Calculated properties

Task: estimate the r²SCAN result for a (112̄0)-oriented surface of Ni₃Pd₂Co₂ [R3m] (3.9 Å thick film) (remark: doubtful).
Answer: spin polarization near E_F -68.48 %

Task: estimate the r²SCAN result for Cu₂CeLa₃O₈ [Amm2].
Answer: spin polarization near E_F 37.82 % and maximum spin magnetic moment on a single atom 0.182 Bohr magnetons

Task: estimate the GGA-PBEsol result for NiMn₃Ca₂As₄ [P4̄m2].
Answer: spin polarization near E_F -43.74 % and maximum spin magnetic moment on a single atom 3.241 Bohr magnetons

Task: estimate the HSE06+D3(BJ) result for an atomically thin sheet of SnVZrSe₆ [Cm] (1 ML) (remark: doubtful).
Answer: spin polarization near E_F 44.61 %

Q: What does GGA-PBEsol give for the (11-20) surface of AgMnSe2 [P-3m1] (3.8 Å film)?
A: The spin polarization near E_F is 99.15 % and the maximum spin magnetic moment on a single atom is 3.662 Bohr magnetons.

Task: estimate the r2SCAN+rVV10 result for Cr₃TiTe₈ [R3̄m] (remark: doubtful: differences from other cells or methods may come from unequal k-meshes, smearings or other settings).
Answer: spin polarization near E_F 31.46 %

Q: What does HSE12 give for the (11-20) surface of NiAg2Al5 [R3m] (4.3 Å film)?
A: The spin polarization near E_F is 2.06 % and the maximum spin magnetic moment on a single atom is 0.914 Bohr magnetons.

Q: What does GGA-PBEsol give for neutral Si_Mn (next to 11 Mn and 1 Si) in Mn₈Si [I4/mmm] (cell size N_atoms = 27) (remark: doubtful)?
A: The spin polarization near E_F is -0.57 % and the maximum spin magnetic moment on a single atom is 1.212 Bohr magnetons.